Computed values

| Crystal | System | Method | Remark | Result |
|---|---|---|---|---|
| CH3CH2CH2C* → CH3CH2CHC* + H* on Ru(10-11) | - | RPBE//rev-vdW-DF2 | - | intrinsic activation energy of the surface step, from the adsorbed reactant 0.55 eV |
| the reaction cyclo[C(CHCH)CHCHCHCH]* → cyclo[C(CHC)CHCHCHCH]* + H* on Co(0001) | - | RPBE//rev-vdW-DF2 | - | intrinsic activation energy of the surface step, from the adsorbed reactant 0.56 eV |
| surface reaction AlH(Me-amd)(ads) → AlH(ads) + Me-amd(ads) on Cu(111) | Me-amd: N,N'-dimethylacetamidinate | optB88-vdW//rev-vdW-DF2 | the same calculation in rev-vdW-DF2 missed its lab check; DFT didn't follow the whole path | intrinsic activation energy of the surface step, from the adsorbed reactant 1.19 eV |
| CH3C(CH2)O* → CH3C(CH)O* + H* on N/Ti-terminated TiN(100) | - | r2SCAN+rVV10//rev-vdW-DF2 | the same calculation in rev-vdW-DF2 missed its lab check | intrinsic activation energy of the surface step, from the adsorbed reactant 1.34 eV |
| reaction Ir(C2H4)2(acac)* → Ir(C2H4)(acac)* + C2H4* on Ir(111) | acac: acetylacetonate | r2SCAN+rVV10//rev-vdW-DF2 | the same calculation in rev-vdW-DF2 missed its lab check; it probably has a faster way to split; DFT didn't follow the whole path | intrinsic activation energy of the surface step, from the adsorbed reactant 0.39 eV; transition-state energy referenced to the vapor-phase reactant -2.67 eV |
| Al(CH3CH(CH3)O)* → Al* + CH3CH(CH3)O* on Al-terminated Al3Ti(110) | - | optB88-vdW//rev-vdW-DF2 | the same calculation in rev-vdW-DF2 missed its lab check | intrinsic activation energy of the surface step, from the adsorbed reactant 0.52 eV |
| the reaction Al(acac)* → Al* + acac* on Al-terminated θ-CuAl2(001) | acac: acetylacetonate | optB88-vdW//rev-vdW-DF2 | the same calculation in rev-vdW-DF2 missed its lab check; the surface itself rearranges; DFT didn't follow the whole path | intrinsic activation energy of the surface step, from the adsorbed reactant 0.67 eV |
| CH2NH2* → CH2NH* + H* on C49 TiSi2(021) (Si-terminated, a < c < b setting) | - | optB88-vdW//rev-vdW-DF2 | the same calculation in rev-vdW-DF2 missed its lab check; the surface itself rearranges | intrinsic activation energy of the surface step, from the adsorbed reactant 1.20 eV |
| elementary step COOH* + * → CO* + OH* on Si-terminated Mo3Si(110) | - | RPBE//rev-vdW-DF2 | the saddle is mainly another motion than the bond's breaking | intrinsic activation energy of the surface step, from the adsorbed reactant 0.51 eV |
| reaction Mo((CH3)3CN)(NH3)* → Mo((CH3)3CN)(NH2)* + H* on Mo/N-terminated β-Mo2N(001) | - | r2SCAN+rVV10//rev-vdW-DF2 | the same calculation in rev-vdW-DF2 missed its lab check; the program warned about an electronic state | intrinsic activation energy of the surface step, from the adsorbed reactant 0.32 eV |
| surface decomposition of NiCl2* to NiCl* + Cl* on the Si termination of NiSi2(111) | - | r2SCAN+rVV10//rev-vdW-DF2 | the same calculation in rev-vdW-DF2 missed its lab check; it probably has a faster way to split; the top lies below the separated reactants or products | intrinsic activation energy of the surface step, from the adsorbed reactant -0.07 eV; transition-state energy referenced to the vapor-phase reactant -2.84 eV |
| reaction MoH(Cp)* → MoH* + (Cp)* on Mo(111) | - | r2SCAN+rVV10//rev-vdW-DF2 | the same calculation in rev-vdW-DF2 missed its lab check | intrinsic activation energy of the surface step, from the adsorbed reactant 1.05 eV |
| reaction Ta(N(CH3)2)3(NH3)* → Ta(N(CH3)2)3(NH2)* + H* on N-terminated ε-TaN(10-11) | - | r2SCAN+rVV10//rev-vdW-DF2 | the same calculation in rev-vdW-DF2 missed its lab check | intrinsic activation energy of the surface step, from the adsorbed reactant 0.44 eV |
| the reaction SiCH3* → CH3* + Si* on Si-terminated TaSi2(10-12) | - | optB88-vdW//rev-vdW-DF2 | the same calculation in rev-vdW-DF2 missed its lab check | intrinsic activation energy of the surface step, from the adsorbed reactant 1.59 eV |
| decomposition of adsorbed CNH to adsorbed NH and adsorbed atomic carbon on the Rh(111) surface | - | optB88-vdW//rev-vdW-DF2 | the same calculation in rev-vdW-DF2 missed its lab check | intrinsic activation energy of the surface step, from the adsorbed reactant 1.55 eV |
| the reaction Rh(acac)(CO)* → Rh(CO)* + acac* on Al/Rh-terminated RhAl(110) | acac: acetylacetonate | optB88-vdW//rev-vdW-DF2 | the same calculation in rev-vdW-DF2 missed its lab check | intrinsic activation energy of the surface step, from the adsorbed reactant 0.58 eV |
| the reaction SiClF3* → SiF3* + Cl* on Si-terminated CoSi2(111) | - | RPBE//rev-vdW-DF2 | the reactant is unbound in this method, so this means little | intrinsic activation energy of the surface step, from the adsorbed reactant 1.29 eV |
| SiH2I* → SiHI* + H* on Ni/Si-terminated NiSi(111) | - | optB88-vdW//rev-vdW-DF2 | the same calculation in rev-vdW-DF2 missed its lab check | intrinsic activation energy of the surface step, from the adsorbed reactant 0.62 eV |
| the reaction CH3C(CH3)N* → CH3C(CH2)N* + H* on Si-terminated hexagonal MoSi2(10-11) | - | RPBE//rev-vdW-DF2 | - | intrinsic activation energy of the surface step, from the adsorbed reactant 1.35 eV |
| CH3CH(CH3)NCHCNC(CH3)CH3* → CH3CH(CH3)NCHCNC(CH2)CH3* + H* on Ni(111) | - | optB88-vdW//rev-vdW-DF2 | the same calculation in rev-vdW-DF2 missed its lab check | intrinsic activation energy of the surface step, from the adsorbed reactant 0.92 eV |
| reaction Ir(Me-amd)(CO)* → Ir(Me-amd)* + CO* on Si-terminated IrSi(011) (axes b < a < c) | Me-amd: N,N'-dimethylacetamidinate | r2SCAN+rVV10//rev-vdW-DF2 | the same calculation in rev-vdW-DF2 missed its lab check | intrinsic activation energy of the surface step, from the adsorbed reactant 1.47 eV |
| dissociation of adsorbed CH3C(CH2)NC(CH3)NCCH3 into adsorbed CH3CNC(CH3)NC(CH2)CH2 and an adsorbed H atom on Ni-terminated δ-Ni2Si(100) (axes b < a < c) | - | RPBE//rev-vdW-DF2 | - | intrinsic activation energy of the surface step, from the adsorbed reactant 0.97 eV |
| CH3CH2CH2CH* → CH3CH2CH2C* + H* on Al/Ni-terminated NiAl(110) | - | r2SCAN+rVV10//rev-vdW-DF2 | the same calculation in rev-vdW-DF2 missed its lab check | intrinsic activation energy of the surface step, from the adsorbed reactant 0.32 eV |
| the reaction CH3N(CH2)CH3* → CH3N(CH2)CH2* + H* on Al/Sc-terminated Al3Sc(111) | - | RPBE//rev-vdW-DF2 | - | intrinsic activation energy of the surface step, from the adsorbed reactant 1.41 eV |
| surface decomposition of AlH(CH3)F* to AlH(CH3)* + F* on the Al termination of RuAl(100) | - | rev-vdW-DF2 | this method missed its lab check | intrinsic activation energy of the surface step, from the adsorbed reactant 1.05 eV; transition-state energy referenced to the vapor-phase reactant -1.30 eV |
| reaction Rh(C2H4)2(Cp)* → Rh(C2H4)(Cp)* + C2H4* on Si-terminated MnP-type RhSi(011) (axes b < a < c) | - | RPBE//rev-vdW-DF2 | the reactant is unbound in this method, so this means little | intrinsic activation energy of the surface step, from the adsorbed reactant 0.55 eV |
| reaction Hf(N(CH3)2)2(NH)* → Hf(HN(CH3)2)(N(CH3)2)N* on Hf/N-terminated HfN(100) | - | r2SCAN+rVV10//rev-vdW-DF2 | the same calculation in rev-vdW-DF2 missed its lab check; the program warned about an electronic state | intrinsic activation energy of the surface step, from the adsorbed reactant 2.05 eV |
| carbon-depositing step CCCCC* → CCCC* + C* on mixed aluminum/cobalt-terminated CoAl(110) | - | RPBE//rev-vdW-DF2 | - | intrinsic activation energy of the surface step, from the adsorbed reactant 1.51 eV |
| reaction CH* → C* + H* on Ru/Si-terminated CsCl-type RuSi(110) | - | optB88-vdW//rev-vdW-DF2 | the same calculation in rev-vdW-DF2 missed its lab check; the surface itself rearranges | intrinsic activation energy of the surface step, from the adsorbed reactant 1.00 eV |
| reaction Ir(C2H4)2(Cp)* → Ir(cyclo[CCHCHCHCH])(C2H4)2* + H* on Al/Ir-terminated IrAl(110) | - | optB88-vdW//rev-vdW-DF2 | the same calculation in rev-vdW-DF2 missed its lab check | intrinsic activation energy of the surface step, from the adsorbed reactant 0.16 eV; transition-state energy referenced to the vapor-phase reactant -0.55 eV |
| CH3C(CH)OH* → CH2C(CH)OH* + H* on Pt(111) | - | optB88-vdW//rev-vdW-DF2 | the same calculation in rev-vdW-DF2 missed its lab check | intrinsic activation energy of the surface step, from the adsorbed reactant 1.01 eV |